Computed values

Within r²SCAN+rVV10, C39H31NO4S (P1) is found to have a mean atoms-in-molecules (AIM) charge on C of 0.04 e, a mean atoms-in-molecules (AIM) charge on H of 0.06 e, a mean atoms-in-molecules (AIM) charge on O of -1.28 e, a mean atoms-in-molecules (AIM) charge on N of -1.36 e and a mean atoms-in-molecules (AIM) charge on S of 3.16 e.